Computed values

We ran r²SCAN+rVV10 shifted to the HSE06 gap on Ba3 La1 S6 Sc1 (space group R-3c) and found that its photon energy hν at the 1 per micron onset of direct absorption is 3.04 eV, its calculated onset–gap separation (E_onset − E_gap) is 0.06 eV, its photon energy hν at the 10 per micron onset of direct absorption is 3.21 eV, its coefficient of direct absorption for 589 nm light is 0.00 per μm and its ideal PCE at 0.5 μm absorber thickness (direct transitions only) is 4.0 %.
We ran r²SCAN shifted to the HSE06 gap on Ac1 Bi1 O6 Sr2 (space group P21/c) and found that its photon energy hν at the 1 per micron onset of direct absorption is 3.86 eV, its calculated onset–gap separation (E_onset − E_gap) is 0.47 eV, its photon energy hν at the 10 per micron onset of direct absorption is 4.12 eV, its coefficient of direct absorption for 589 nm light is 0.00 per μm and its ideal PCE at 0.5 μm absorber thickness (direct transitions only) is 0.1 %.